{"formula": "β-BaZn2As2", "sg": "I4/mmm", "xc": "HSE06", "calculated least direct gap [eV]": 0.76}
{"formula": "Na3HSe2", "sg": "R3c", "xc": "HSE06", "calculated least direct gap [eV]": 2.87}
{"formula": "HgAsO3", "sg": "P-31m", "xc": "HSE06+D3", "calculated least direct gap [eV]": 3.08, "density [g/cm³]": 7.01, "energy above competing phases [meV/atom]": -4}
{"formula": "Li2B3N3Br2", "sg": "P321", "xc": "HSE06", "calculated least direct gap [eV]": 5.05}
{"formula": "Zn2(BF4)As", "sg": "P2_12_12_1", "xc": "r2SCAN", "calculated least direct gap [eV]": 3.20}
{"formula": "Cs2ZnGeS4", "sg": "C2", "xc": "HSE06", "calculated least direct gap [eV]": 4.10}
{"formula": "RbPt2S3", "sg": "R-3m", "xc": "HSE06", "calculated least direct gap [eV]": 2.15}
{"formula": "NbP5O15", "sg": "C2", "xc": "r2SCAN", "calculated least direct gap [eV]": 3.03}
{"formula": "BiI2Cl", "sg": "Immm", "xc": "HSE06", "calculated least direct gap [eV]": 2.28}
{"formula": "InHfNbN4", "sg": "Ima2", "xc": "HSE06", "calculated least direct gap [eV]": 1.82}
{"formula": "H4BN", "sg": "Amm2", "xc": "HSE06", "calculated least direct gap [eV]": 6.39}
{"formula": "MgNH", "sg": "P4/nmm", "xc": "HSE06", "calculated least direct gap [eV]": 3.21}
{"formula": "BaGeO3", "sg": "P-1", "xc": "HSE06", "calculated least direct gap [eV]": 5.20}
{"formula": "Cu2MgSiSe4", "sg": "I-4", "xc": "HSE06", "calculated least direct gap [eV]": 2.20, "density [g/cm³]": 4.61, "energy above competing phases [meV/atom]": 11, "expt.": "Cu2MgSiSe4 (phase not stated): density = 4.676 g/cm³ (single crystal, orthorhombic, calculated from X-ray cell)"}
{"formula": "CrVO4-type AlPO4", "xc": "HSE06", "calculated least direct gap [eV]": 7.38, "density [g/cm³]": 3.47, "energy above competing phases [meV/atom]": 99, "expt.": "AlPO4 (berlinite, hexagonal, P3121): density = 2.618 g/cm³ (X-ray)"}
{"formula": "ordered ZnSe0.5S0.5", "sg": "Cmmm", "xc": "HSE06", "calculated least direct gap [eV]": 2.89, "density [g/cm³]": 4.44, "energy above competing phases [meV/atom]": 50}
{"formula": "MgIBr", "sg": "P3m1", "xc": "HSE06", "calculated least direct gap [eV]": 4.27}
{"formula": "BaCa2Bi2", "sg": "Cmc2_1", "xc": "HSE06", "calculated least direct gap [eV]": 0.71}
{"formula": "SrPoF4", "sg": "I4/mcm", "xc": "HSE06", "calculated least direct gap [eV]": 2.59}
{"formula": "SrCo2PtO6", "sg": "C2/m", "xc": "r2SCAN", "calculated least direct gap [eV]": 2.01}
{"formula": "YAc2ScO6", "sg": "R3", "xc": "r2SCAN", "calculated least direct gap [eV]": 4.85}
{"formula": "SrPtS2", "sg": "C2/m", "xc": "PBE", "calculated least direct gap [eV]": 1.44}
{"formula": "CdSb2S4", "sg": "R-3m", "xc": "HSE06", "calculated least direct gap [eV]": 1.14}
{"formula": "TiBr2Cl4", "sg": "P1", "xc": "HSE06", "calculated least direct gap [eV]": 2.29}
{"formula": "antiperovskite Mg3AsN", "xc": "HSE06", "calculated least direct gap [eV]": 2.31, "density [g/cm³]": 3.62, "energy above competing phases [meV/atom]": -50}
{"formula": "LiAlF4", "sg": "P4/mmm", "xc": "HSE06", "calculated least direct gap [eV]": 8.50}
{"formula": "NaAcPo2", "sg": "R-3m", "xc": "HSE06", "calculated least direct gap [eV]": 2.30, "density [g/cm³]": 7.02, "energy above competing phases [meV/atom]": -23}
{"formula": "ordered LiBeSb0.5As0.5", "sg": "P3m1", "xc": "HSE06", "calculated least direct gap [eV]": 1.80, "calculated band gap with spin-orbit coupling [eV]": 1.28}
{"formula": "SrMg5SbAs3", "sg": "P3m1", "xc": "HSE06", "calculated least direct gap [eV]": 1.44}
{"formula": "YHSe", "sg": "P-6m2", "xc": "HSE06", "calculated least direct gap [eV]": 2.73}
{"formula": "Ra3Ho4O9", "sg": "R32", "xc": "HSE06", "remark": "4f levels left out", "calculated least direct gap [eV]": 4.37}
{"formula": "In2(BF4)F", "sg": "C2/m", "xc": "r2SCAN", "calculated least direct gap [eV]": 3.14}